Simulation summary

Within rev-vdW-DF2, niobium substituting for molybdenum (NbMo) (next to 3 Se and 3 Te) in MoSeTe (P-6m2) (with 25% niobium) is found to have a lattice parameter a of 3.451 Å, a unit-cell edge length c of 27.00 Å, a ⟨d⟩ from the doped site to its 6 NNs of 2.690 Å and a volume change per atom of 1.547 %.
InBiGaAlSb4 (I-4) was studied in PBEsol, where its heat of formation equals 0.06 eV atom⁻¹.
Antimony substituting for sulfur (SbS) in ordered GaTe0.25S0.25Se0.5 (P3m1) (substitution level 1/4) was studied in PBE+D3(BJ) (remark: doubtful), where its ΔE_sub equals 1.78 eV.
A neutral S vacancy in MgZnSSe (P3m1) (36-atom cell, from the pure elements) was studied in PBE, where its ΔE_f equals 3.62 eV.
the (11-20) ordered ZnSe0.5Te0.5 surface (R3m) (thickness t = 4.1 Å) was studied in r2SCAN, where its conduction band minimum below the vacuum level equals 2.95 eV.
the (11-20) ordered Cd0.5Hg0.5S0.5Te0.5 surface (P3m1) (thickness t = 4.5 Å) was studied in PBE, where its conduction band minimum below the vacuum level equals 3.82 eV.
the (11-20) AuAg surface (P-6m2) (thickness t = 5.7 Å) was studied in PBE (remark: doubtful: it includes the strain energy of another functional's geometry), where its specific surface energy equals 1.00 J/m².
Within MACE-MPA-0 (machine-learned potential), MnFe2Ni9 (P-3m1) is found to have a single-crystal elastic constant C44 of 88.22 GPa, a Hill-averaged Poisson ratio of 0.289, a polycrystalline longitudinal sound velocity of 6.306 km s⁻¹, a polycrystalline transverse sound velocity of 3.436 km s⁻¹ and a Debye temperature (elastic) of 509.2 K.
LiNbO3-type LiOsO3 (R3c) was studied in PBEsol, where its D(E) averaged from about 0.2 eV below to about 0.2 eV above E_F equals 0.541 states/eV per atom.
Within RPBE, Ti2AlGaO6 (R3) (remark: doubtful: it includes the strain energy of another functional's geometry) is found to have a heat of formation of -2.33 eV atom⁻¹.
wadsleyite (Mg2SiO4) (Imma) was studied in PBEsol, where its calculated largest E_g near the Fermi energy equals 4.591 eV and its calculated electronic gap between occupied and empty levels equals 4.591 eV. When Mg2SiO4 (forsterite, Pnma) is measured, the optical gap is 7.5 eV (single crystal, onset of absorption, possibly excitonic, band gap may be higher, optical transmission).
Tellurium substituting for selenium (TeSe) (next to 3 Pt) in Sn2PtS4Se2 (P3m1) (substitution level 1/8) was studied in SevenNet-l3i5 (machine-learned potential) (remark: doubtful: it includes the strain energy of another functional's geometry), where its ΔE_sub equals 0.22 eV.
the (10-10) TiNi2Al3 surface (P-3m1) (thickness t = 9.7 Å) was studied in LDA (remark: doubtful: it includes the strain energy of another functional's geometry), where its specific surface energy equals 1.54 J/m².
A sheet of ordered In0.5Ga0.5S (R3m) (3-layer slab) was studied in HSE06@PBE, where its calculated direct gap E_g,dir equals 1.933 eV.
Within PBE, a neutral Te-on-Sb antisite (next to 3 Se and 3 Te) in a sheet of Sb2Se2Te (35-atom cell, from the pure elements) (remark: doubtful: it includes the strain energy of another functional's geometry) is found to have a ΔE_f of 1.41 eV.
Within PBE, tungsten is found to have a D(E) averaged from about 0.4 eV below to about 0.4 eV above E_F of 0.467 states/eV per atom.